Computed values

With SCAN+rVV10, we obtain for the (101) facet of BeAg2I4 (I-42m) (16.7 Å film) a computed minimum vertical band gap of 2.985 eV.

With HSE06, we obtain for a neutral Au-on-Zn antisite defect in PdAu2Zn2 (R-3m) (35-atom cell, from the pure elements) (remark: doubtful: it includes the strain energy of another functional's geometry) an E_form of 0.93 eV.

Calculations on the (110) surface of TaNb4Ru5 (P4/m) (10.1 Å film) with HSE06 yield a density of states within about 0.2 eV of the Fermi energy of 0.415 states/eV per atom.

With r2SCAN, we obtain for the (100) facet of RuIn3 (Pnma) (7.3 Å film) a density of states within about 0.2 eV of the Fermi energy of 0.488 states/eV per atom.

With PET-OMat-S (machine-learned potential), we obtain for As substituting for Si (next to 6 Pd and 3 Sc) in ScHfPd4Si2 (Amm2) (1 in 8) a ΔE_sub of 0.31 eV.

Calculations on a Co dopant on a Ni site in Ti2Ni2Al (P4/mbm) (1 in 12) with HSE06 (remark: doubtful: it includes the strain energy of another functional's geometry) yield a ΔE_sub of 0.66 eV.

With HSE06, we obtain for In3Al5N6P2 (P3m1) a density of states within about 0.4 eV of the Fermi energy of 0.042 states/eV per atom.

With HISS, we obtain for the (110) facet of MgCd4O5 (I4/mmm) (6.9 Å film) a computed band gap Eg of 2.07 eV.